{"compound": "gaseous ZrH2Cl2⁻", "system": "doublet, anion of: dichlorodihydridozirconium", "method": "ωB97X-D3(BJ)", "Zr(center)–H(ligand) distance [Å]": 1.898, "Zr(center)–Cl(ligand) distance [Å]": 2.436, "Cl–Zr–Cl valence angle [degrees]": 131, "angle between the Zr–Cl and Zr–H bonds [degrees]": 103, "H–Zr–H valence angle [degrees]": 115}